Task: estimate the PBEsol ΔSCF on r²SCAN+rVV10 geometries result for a surface F atom (bonded to Si; 0.9 Å below the surface's top heavy atom; one of 7 alike) of α-quartz SiO2(0001) with 9.7 F per nm² (remark: its lab check passed, but had no case like this).
Answer: core-level F 1s binding energy (from the vacuum level, calibrated to one measured line) 693.36 eV

Task: estimate the rev-vdW-DF2 result for the band of the symmetric C-H stretch of CH3 bonded to Si (one mode per cell) at the reacting site before the step SiH2CH3* → SiH* + CH4(g) (at two bonded surface atoms (Si-SiH2CH3 and Si-H)) on Si(110) covered with hydrogen except at the reacting site (cell area 1.3 nm²).
Answer: harmonic wavenumber 2940 cm-1

Q: What does r²SCAN+rVV10 give for Te at the P site of monolayer black phosphorus (free-standing) (remark: such values missed their lab check)?
A: The transition level above valence band (+1/0) is 0.16 eV, the transition level below conduction band (+1/0) is 0.88 eV, the transition level relative to the vacuum level (+1/0) is -5.04 eV, the transition level above valence band (0/-1) is 1.15 eV, the transition level below conduction band (0/-1) is -0.12 eV and the transition level relative to the vacuum level (0/-1) is -4.04 eV.

Q: What does r²SCAN+SOC give for MgZn2-type Re$_{2}$Sc (r2SCAN-relaxed structure)?
A: The product ρλ of resistivity and mean free path (constant mean free path, along a) is 14.9 ×10⁻¹⁶ Ω m², the product ρλ of resistivity and mean free path (constant mean free path, along c) is 12.9 ×10⁻¹⁶ Ω m² and the product ρλ of resistivity and mean free path (constant mean free path, from the conductivity's mean over directions) is 14.2 ×10⁻¹⁶ Ω m².

Task: estimate the ωB97M-V//ωB97X-D3(BJ) result for the gas-phase dissociative electron attachment e⁻ + SiH3(NEtMe) → SiH2(NEtMe)⁻ + H (remark: not checked against measurements).
Answer: thermochemical threshold energy at 0 K 2.61 eV

Task: estimate the r²SCAN+rVV10 result for W-doped polar orthorhombic (Pca2_1) Hf$_{0.5}$Zr$_{0.5}$O$_{2}$ with W on 12.5% of the cation sites and compensating vacancies on 6.25% of the cation sites (stress-free, one Zr$_{14}$Hf$_{12}$W$_{4}$O$_{64}$ SQS, monodomain, 1 = long axis, 3 = polarization direction with fluorite as the nonpolar reference) (remark: not checked against measurements; the polar phase is strongly distorted; functionals disagree widely).
Answer: piezoelectric constant e33 -1.09 C/m²

Q: What does r²SCAN+rVV10 give for a single W adatom on W(110) with Ni in a quarter of its top layer (remark: not checked against measurements; the added element's arrangement is assumed)?
A: The hopping diffusion barrier in the easiest direction is 1.564 eV and the barrier for exchange with a surface atom is 1.634 eV.

Q: What does rev-vdW-DF2 give for the dissociation step *MoO(C$_{2}$H$_{5}$)F$_{3}$ → *MoOF$_{3}$ + *C$_{2}$H$_{5}$ on the (110) facet of Mo?
A: The Mo-C distance in the transition state (breaking bond) is 2.82 Å, the magnitude of the transition state's imaginary frequency (rigid slab) is 97 cm-1, the net Bader charge on the adsorbate in the transition state is -1.91 e and the zero-point correction to the forward barrier is -0.04 eV.

Q: What does HSE06-D3(BJ)//r²SCAN+rVV10 give for methoxo(methyl)bis(methylcyclopentadienyl)hafnium adsorbed on a full inhibitor layer of acetylacetone (enol) (bound by Hacac + OH* → C5H7O2* + H2O; 3.3 per nm²) on amorphous HfO$_{2}$ with 6.7 OH/nm² (1.19 nm² supercell) (remark: not checked against measurements; one patch of a glass that a learned potential made)?
A: The molecular adsorption energy (negative if bound) is -0.81 eV.

Task: estimate the HSE06 + Boltzmann transport with a constant mean free path result for Ge$_{4}$Na$_{3}$Pt$_{4}$ (No. 217) (r2SCAN-relaxed structure) (remark: not checked against measurements).
Answer: transverse orbital magnetoresistance Δρ/ρ (averaged over three axes, with field times mean free path at 100 T nm) 2.3 %, transverse orbital magnetoresistance Δρ/ρ (averaged over three axes, with field times mean free path at 1000 T nm) 40 %, longitudinal orbital magnetoresistance Δρ/ρ (averaged over three axes, with field times mean free path at 100 T nm) 1.2 % and longitudinal orbital magnetoresistance Δρ/ρ (averaged over three axes, with field times mean free path at 1000 T nm) 20 %

Q: What does HSE06-D3//r²SCAN+rVV10 give for CH$_{4}$ on the fluorinated rutile TiO$_{2}$(110) surface carrying 5.2 terminal and 5.2 bridging F atoms per nm² (intact molecule, surface coverage 0.87 nm^-2) (remark: not checked against measurements; depends on the slab's thickness; the surface is metastable, as it has a lower form)?
A: The adsorption energy (negative if bound) is -0.17 eV.

Q: What does transition-state theory on HSE06-D3(BJ)//r²SCAN+rVV10 give for Mo(CO)6 adsorbed on a full inhibitor layer of benzotriazole (bound by benzotriazole + OH* → C6H4N3* + H2O; 3.6 per nm²) on amorphous Al$_{2}$O$_{3}$ with 7.2 OH/nm² (1.11 nm² supercell) (remark: not checked against measurements; one patch of a glass that a learned potential made; the slab has a lower form; with estimated vibrations)?
A: The Arrhenius activation energy of molecular desorption (250 °C) is 0.53 eV, the log10 of the rate constant of molecular desorption in s⁻¹ (150 °C) is 10.1, the log10 of the rate constant of molecular desorption in s⁻¹ (250 °C) is 11.3 and the log10 of the rate constant of molecular desorption in s⁻¹ (350 °C) is 12.1.

Task: estimate the CCSD(T)//ωB97X-D3(BJ) result for the gas-phase dissociative ionization e⁻ + SiH3(vinyl) → SiH2(vinyl)⁺ + H + 2 e⁻ (remark: not checked against measurements).
Answer: thermochemical threshold energy at 0 K 11.01 eV

Task: estimate the harmonic transition-state theory on RPBE//rev-vdW-DF2 result for the reaction SiH2I2* → SiH2I* + I* on Si-terminated PtSi(011) (axes b < a < c) precovered with 6.3 Cl per nm² (surface cell area 1.58 nm²) (remark: the surface itself rearranges; the barrier may be too high, as the path starts above the reactants' lowest state; the layer rearranges into a higher form than its reference, and a lower one may exist; the reactant is unbound in this method, so this means little).
Answer: log10 of the forward rate constant in s⁻¹ (200 °C) -18.1, log10 of the forward rate constant in s⁻¹ (300 °C) -12.9 and log10 of the forward rate constant in s⁻¹ (400 °C) -9.3

Q: What does r2SCAN give for an O atom (neighbours Ga at 1.82 Å (which has 4 O), Zn at 1.98 Å (4 O), In at 2.04 Å (5 O); 2.95 Å from the defect) at interstitial H (charge -1; as H on metal; nearest metals In at 1.8 Å, Ga at 2.8 Å, In at 3.1 Å, In at 3.1 Å and Zn at 3.2 Å) in amorphous InGaZnO$_{4}$ with a low mass density of 4.75 g cm⁻³ (remark: such values missed their lab check; a learned potential made the glass; usually not the lowest form at this charge)?
A: The quadrupole coupling C_Q of ¹⁷O is 3.90 MHz and the field-gradient asymmetry η is 0.85.

Task: estimate the LDA result for anatase TiO2 with 4 Hf for Ti in 8 formula units (one quasi-random cell, stress-free, space group P21, the ideal anatase cell's axes a ≤ b) (remark: the same calculation in r2SCAN+rVV10 missed its lab check; the cell is polar, so this may be a frozen ferroelectric's response).
Answer: soft-mode frequency along a 29 cm-1, soft-mode frequency along b 29 cm-1, soft-mode frequency along c 346 cm-1, soft-mode share of the ionic permittivity along a 0.16, soft-mode share of the ionic permittivity along b 0.16 and soft-mode share of the ionic permittivity along c 0.24

Q: What does rev-vdW-DF2//r²SCAN+rVV10 give for the etch step (*N)2(*NH)SiF + H2O(g) → (*N)2SiF(OH)···*NH2 (H2O adding across the Si-N back bond (to *NH); biaxially strained by -4%) on (0001) surface of β-Si$_{3}$N$_{4}$ terminated by NH$_{2}$ (6.0 nm⁻²) and NH (6.0 nm⁻²) (1.38 nm² surface cell) (remark: r2SCAN+rVV10 missed its lab check on barriers)?
A: The activation barrier (from the adsorbed state) is 1.85 eV, the transition-state energy (relative to the separated reactants) is 1.42 eV and the reverse barrier is 0.73 eV.

Task: estimate the transition-state theory on r²SCAN+rVV10 result for the reaction Al(CH3)3(g) → Al(CH3)2* + CH3* (dissociative adsorption; Al(CH3)2 goes to the As atom and CH3 to the Al atom) at two bonded surface atoms (bare Al and bare As) on clean AlAs(110) surface (1.36 nm² surface cell) (remark: this method missed its lab check on barriers).
Answer: log10 of the rate constant of crossing the barrier in s⁻¹ (from the adsorbed state, 400 °C) 11.5, log10 of the rate constant of crossing the barrier in s⁻¹ (from the adsorbed state, 550 °C) 12.0 and log10 of the rate constant of crossing the barrier in s⁻¹ (from the adsorbed state, 700 °C) 12.3

Task: estimate the rev-vdW-DF2 result for the band of the antisymmetric N-C stretch of CH3 bonded to N (mixed with the skeletal bend at Hf bonded to three N and O; 3 modes per cell) at the reacting site after the step O-H* + Hf(NMe2)4 → O-Hf(NMe2)3* + HNMe2 on OH/H-terminated Ge(100)-(2×1) (one of each per dimer, all OH on the same side of the dimer row) (cell area 1.3 nm²) (remark: the product may have lower forms).
Answer: harmonic wavenumber (intensity-weighted mean) 1146 cm-1

Q: What does HSE06+rVV10 on r²SCAN+rVV10 geometries give for one Re adatom on free-standing monolayer 1H-MoS$_{2}$ with a 21.8° pentagon-heptagon tilt boundary containing Mo-Mo bonds (remark: the same calculation in r2SCAN+rVV10 missed its lab check; the saddle is unconfirmed)?
A: The energy relative to an adatom on the pristine sheet (at the transition state for passing through) is -4.40 eV.

Q: What does scalar-relativistic LDA give for an isolated C⁰–K⁰ atom pair (lowest state found, E(AB) − E(A) − E(B)) (remark: not checked against measurements)?
A: The interaction energy (0.8 Å apart) is 70.38 eV, the interaction energy (0.9 Å apart) is 41.19 eV, the interaction energy (1 Å apart) is 24.36 eV, the interaction energy (1.1 Å apart) is 14.67 eV, the interaction energy (1.2 Å apart) is 9.045 eV and the interaction energy (1.3 Å apart) is 5.665 eV.

Q: What does RPBE//rev-vdW-DF2 give for the reaction Ru(acac)2(CO)2(g) + Al(CH3)3(g) → RuAl(s) + 1/2 CH3CHCHC(CH3)O(g) + 3 CH3CCH(g) + 3/2 HCHO(g) + 2 CO(g) + 2 H2O(g) (acac: acetylacetonate) (remark: this method missed its lab check, putting depositions too far uphill)?
A: The electronic reaction energy is 7.04 eV, the reaction free energy with each gas at 1 bar (200 °C) is 1.43 eV, the reaction free energy with each gas at 1 bar (300 °C) is 0.37 eV and the reaction free energy with each gas at 1 bar (400 °C) is -0.68 eV.

Task: estimate the r²SCAN with HSE06 band edges result for a substitutional B impurity at the S site in zinc blende CdS (remark: a further charge may be stable).
Answer: highest stable charge 3 e and lowest stable charge -1 e

Task: estimate the r²SCAN+rVV10 result for a stack of MoS2, WS2 and WS2 (bottom to top) in AbA BcB CaC stacking (bottom-up stacking notation, uppercase anions, strained into a commensurate 1×1 cell) (remark: not checked against measurements).
Answer: share of the conduction band minimum on layer 2 from the bottom 0.00 % and share of the conduction band minimum on layer 3 from the bottom 0.00 %